Simulation summary

| Compound | Space group | Theory | Cell volume per atom [A^3/atom] |
|---|---|---|---|
| NiCoFeO$_4$ | #74 | HSE06 | 10.2 |
| ThPO3F3 | Cc | r2SCAN | 17.9 |
| Ba$_3$Ag$_2$AuSb$_3$ | #63 | PBE | 32.1 |
| LuPdAs | #216 | r2SCAN | 20.4 |
| Ni$_2$F$_5$ | #15 | r2SCAN+U | 11.4 |
| Li$_4$NiCrN$_4$ | #13 | r2SCAN | 10.4 |
| ZrTiTaB$_6$ | #183 | r2SCAN | 9.3 |
| InAl$_3$O$_6$ | #8 | r2SCAN | 10.5 |
| YScAl2O6 | Pmc21 | PBE | 10.0 |
| LiInGe2P4 | I-4 | r2SCAN+rVV10 | 21.2 |
| Rb$_4$Pb$_3$P$_4$S$_{15}$ | #1 | r2SCAN | 29.5 |
| K$_2$CdGeO$_4$ | #82 | r2SCAN | 16.6 |